Simulation summary

r2SCAN predicts that Ti2Ta3Mo4 in P-3m1, No. 164 has an imaginary part of the interband dielectric function at 0.5 eV of 111, an imaginary part of the interband dielectric function at 0.75 eV of 66, an imaginary part of the interband dielectric function at 1 eV of 40, an imaginary part of the interband dielectric function at 1.25 eV of 21, an imaginary part of the interband dielectric function at 1.5 eV of 23 and an imaginary part of the interband dielectric function at 2 eV of 21. r2SCAN gives CrB-type ThRu an imaginary part of the interband dielectric function at 0.5 eV of 81, an imaginary part of the interband dielectric function at 0.75 eV of 66, an imaginary part of the interband dielectric function at 1 eV of 50, an imaginary part of the interband dielectric function at 1.25 eV of 41, an imaginary part of the interband dielectric function at 1.5 eV of 34 and an imaginary part of the interband dielectric function at 2 eV of 27. r2SCAN predicts that Ta2NbAu in P4/mmm, No. 123 has an imaginary part of the interband dielectric function at 3 eV of 16 and an imaginary part of the interband dielectric function at 5 eV of 13. r2SCAN predicts that Mo4AlGeC2 in P-6m2 has an imaginary part of the interband dielectric function at 3 eV of 16 and an imaginary part of the interband dielectric function at 5 eV of 10.